r2SCAN run on Al3ScBa6O12 (Amm2) finished: hole mass (harmonic mean over directions) = 1.545 m_e
r2SCAN run on MnTi2F9 (P-3m1), O replacing F (next to 1 Mn and 1 Ti), 1 in every 27 substituted finished: calculated widest gap near the Fermi level = 0.879 eV, calculated gap between filled and empty levels = 0.151 eV